InSbS3 (Pnma) | r²SCAN+rVV10 | V/N: 23.7 Å^3/atom
Ti6Ca6GeF40 (No. 2) | r²SCAN+U | magnetic moment: 0.00 Bohr magnetons per atom
FeNa2IO6 (No. 163) | r²SCAN | magnetic moment: 0.00 Bohr magnetons per atom
Zn(N3)2 (C2) | r²SCAN | volumetric mass density: 2.52 g cm⁻³ | energy relative to competing phases: 415 meV/atom | cohesive energy Ec: 3.92 eV atom⁻¹
CoCsCl4 (No. 88), double counting: following, kelvin: 600 | PBEsol+DMFT at 600 K, paramagnetic | largest dynamically screened local magnetic moment along a single axis in the paramagnetic phase (DMFT): 3.7 μB | maximum root-mean-square z component of the instantaneous local moment in DMFT: 3.72 μB
RbLiOs2O6 (P-31m) | r²SCAN | maximum local magnetic moment: 1.25 μB | Js: 0.00 T | min(E_non-FM) − EFM: -391 meV per magnetic atom
Cu4Pt5As (No. 2) | r²SCAN | volumetric mass density: 15.42 g cm⁻³ | cohesive energy Ec: 4.81 eV atom⁻¹ | Fermi-level density of states: 0.539 per eV per atom
Fe2MnO4 (No. 51) | r²SCAN | volumetric mass density: 5.09 g cm⁻³ | energy relative to competing phases: 48 meV/atom | cohesive energy Ec: 5.16 eV atom⁻¹ | Fermi-level density of states: 0.28 per eV per atom [experimental value: Fe2MnO4 (spinel, Fd-3m): density 4.989 g/cm³ (calculated from cell)]
EuRh2Cd2 (I4/mmm) | r²SCAN | formation energy per atom: -0.26 eV atom⁻¹
UCu2O4 (No. 12) | r²SCAN+rVV10 | magnetic moment: 0.00 Bohr magnetons per atom
CoFeTiSi (No. 216) | r²SCAN | V/N: 11.6 Å^3/atom
Fe4Rb13O17 (No. 2) | r²SCAN+U | calculated minimum direct band gap: 0.48 eV
VO2H (No. 31), kelvin: 600 | PBEsol+DMFT on the frontier bands at 600 K, paramagnetic | PM-phase bandgap Eg with the frontier bands treated in DMFT: 1.8 eV | persistent local magnetic moment along one axis in the paramagnetic state (frontier-band DMFT): 2 μB | single-axis instantaneous local moment (frontier-band DMFT): 1.99 μB
YO2H2Cl (No. 11) | r²SCAN+rVV10 | V/N: 11.6 Å^3/atom
HfCuTlSe3 (No. 63) | r²SCAN+rVV10 | V/N: 23.2 Å^3/atom
NaGaTe2 (I4/mcm) | r²SCAN+rVV10 | volumetric mass density: 5.10 g cm⁻³ | energy relative to competing phases: -3 meV/atom | cohesive energy Ec: 3.00 eV atom⁻¹
CrNiO4 (No. 63) | r²SCAN+U | volumetric mass density: 4.18 g cm⁻³
BeSiO3 (No. 39) | r²SCAN | ε_elec from r2SCAN: 2.53
OH2SeCl2 (No. 1) | r²SCAN+D4 | volumetric mass density: 2.58 g cm⁻³ | energy relative to competing phases: 94 meV/atom
GaPtCa2 (No. 38) | r²SCAN | calculated energy gap: 0.00 eV
MgIn2SiP4 (Pc) | r²SCAN | magnetic moment: 0.00 Bohr magnetons per atom
BeSiP2 (P-4m2) | GGA-PBE | V/N: 16.8 Å^3/atom
Co4Y (No. 139) | r²SCAN | maximum local magnetic moment: 1.94 μB | Js: 1.04 T | Fermi-level spin polarization magnitude: 50 % | min(E_non-FM) − EFM: 71 meV per magnetic atom
CsRb2Au3P2 (R-3m) | r²SCAN+rVV10 | formation energy per atom: -0.58 eV atom⁻¹